DFT (r2SCAN) predicts that FeC<sub>2</sub>N<sub>2</sub>SeS in Cm (remark: not the ground state; doubtful: it includes the strain energy of another functional's geometry) has a ΔE<sub>mix</sub> vs. C2/m FeC<sub>2</sub>N<sub>2</sub>S<sub>2</sub> and C2/m FeC<sub>2</sub>N<sub>2</sub>Se<sub>2</sub> of 1.984 meV atom⁻¹.